Simulation summary

rev-vdW-DF2 predicts that the band of the symmetric C-H stretch of CH3 bonded to N (6 modes per cell) at the reacting site after the step O-H* + Hf(NMe2)4 → O-Hf(NMe2)3* + HNMe2 on β-Si3N4(0001) with 6.0 OH and 6.0 NH per nm² (1.5 nm² cell) (remark: such values missed their lab check in r2SCAN+rVV10; the product may have lower forms) has an intensity-weighted average harmonic wavenumber of 2870 1/cm.
r²SCAN+rVV10 gives the band of the N-C stretch of CH3 bonded to N (mixed with the N-C stretch of CH2 bonded to C and N; the higher in wavenumber of 2 such; one mode per cell) at the reacting site before the step O-H* + O-Hf(NEtMe)3* → (O)2Hf(NEtMe)2* + HNEtMe (earlier: Hf(NEtMe)4 binds at O-H and loses NEtMe as HNEtMe) on amorphous SiO2 with 4.1 OH/nm² (1.5 nm² surface cell) (remark: such values missed their lab check in r2SCAN+rVV10; one small patch, and a learned potential made the glass) a harmonic vibrational frequency of 1132 1/cm.
rev-vdW-DF2 gives the band of the Ga-O stretch of OH bonded to Ga (the lower in wavenumber of 2 such; one mode per cell) at the reacting site before the step O-H* + SiMe3(NMe2) → O-SiMe3* + HNMe2 on amorphous InGaZnO4 with 6.9 OH per nm² (1.2 nm² cell) (remark: such values missed their lab check in r2SCAN+rVV10; one small patch, and a learned potential made the glass) a harmonic vibrational frequency of 589 1/cm.
r²SCAN+rVV10 predicts that the band of the Al-O stretch of O bonded to two Al and Hf (one mode per cell) at the reacting site after the step O-H* + HfCl4 → O-HfCl3* + HCl on amorphous Al2O3 with 7.2 OH/nm² (1.1 nm² surface cell) (remark: such values missed their lab check in r2SCAN+rVV10; one small patch, and a learned potential made the glass; other bonds also changed, which the equation doesn't show; the product may have lower forms) has a harmonic vibrational frequency of 681 1/cm.
PBEsol predicts that the band of the skeletal bend at CH bonded to two C and three Mo (the 3rd highest in wavenumber of 5 such; one mode per cell) at the reacting site after the step Pt(MeCp)Me3 → Pt(MeCp)Me2* + Me* on adsorbate-free Mo(110) (1.1 nm² surface cell) (remark: such values missed their lab check in r2SCAN+rVV10; other bonds also changed, which the equation doesn't show; the product may have lower forms) has a harmonic vibrational frequency of 442 1/cm.
rev-vdW-DF2 gives the band of the bend of OH bonded to Si (mixed with the Si-O stretch of OH bonded to Si; motion of the slab's own bonds; 4 modes per cell) on Si(100)-(2×1), with one OH and one H on each dimer, and every OH on the same side of the row (1.2 nm² cell) an intensity-weighted average harmonic wavenumber of 897 1/cm.
r²SCAN+rVV10 gives the band of the symmetric C-H stretch of CH3 bonded to N (5 modes per cell) at the reacting site after the step Hf(NMe2)4 → Hf(NMe2)3* + NMe2* on adsorbate-free Ir(111) (1.0 nm² surface cell) (remark: such values missed their lab check in r2SCAN+rVV10; the product may have lower forms) an intensity-weighted average harmonic wavenumber of 2919 1/cm, an anharmonic frequency (Morse estimate) of 2783 1/cm and a vibrational wavenumber in the harmonic approximation with hydrogen exchanged for deuterium of 2097 1/cm.